Calculations on HgMnPd (P4/nmm) with SevenNet-l3i5 (machine-learned potential) (remark: not the ground state; doubtful: it relaxed to a cell whose proportions differ from the given one's by over 8%) yield a V/N of 16.3 Å³ per atom.